Compound  Symmetry  Theory  Mean on-site interatomic force constant (IFC) for Cd [N/m]  Mean on-site interatomic force constant (IFC) for Zn [N/m]  Mean on-site interatomic force constant (IFC) for Se [N/m]
trigonal CdSe₂Zn  P3m1  r2SCAN+rVV10  103  85  129